Computed values

Crystal & Theory & Remark & ΔE for moving the solute from its most stable bulk Cu site to the segregation site (negative = downhill) [eV] \\
\hline
H diffusion along the Σ5 (001) twist grain boundary in fcc Cu & RPBE & the same calculation in r2SCAN missed its lab check & -0.15 \\